Calculated properties

compound, symmetry, system, theory, remark, result
B2 TiCu, -, -, GGA-PBE, -, mean carrier speed at the Fermi energy 3.061 10⁵ m/s; maximum atom-resolved spin moment 0.517 μ_B
Zr3Al, Pm-3m, -, GGA-PBE, doubtful, mean carrier speed at the Fermi energy 3.196 10⁵ m/s
SiSn, "P63/mmc, #194", -, revTPSS, doubtful, mean carrier speed at the Fermi energy 10.16 10⁵ m/s
NiW2, "Fm-3m, #225", -, GGA-PBEsol, doubtful, mean carrier speed at the Fermi energy 3.631 10⁵ m/s
NiCoO2, "R-3m, #166", on the lattice of PtCoO2, GGA-PBEsol, -, mean carrier speed at the Fermi energy 1.525 10⁵ m/s
Li2CdPb, "Fm-3m, #225", on the lattice of Li2CdSb, GGA-PBEsol, doubtful, mean carrier speed at the Fermi energy 10.63 10⁵ m/s
AuAlO2, P3m1, -, LAK, -, mean carrier speed at the Fermi energy 1.473 10⁵ m/s
PtTe2, P-3m1, -, r²SCAN, doubtful, mean carrier speed at the Fermi energy 5.646 10⁵ m/s
VNbN2, P-6m2, -, GGA-PBEsol, -, mean carrier speed at the Fermi energy 2.477 10⁵ m/s
BaGd, Pm-3m, +1% biaxial strain in the (001) plane, GGA-PBE, -, mean carrier speed at the Fermi energy 1.939 10⁵ m/s; maximum atom-resolved spin moment 7.111 μ_B
tin, "R-3m, #166", -, PBE+D3, doubtful, mean carrier speed at the Fermi energy 13.81 10⁵ m/s
Pt2SbAs, "P-6m2, #187", +2% biaxial strain in the (0001) plane, GGA-PBE, -, mean carrier speed at the Fermi energy 7.337 10⁵ m/s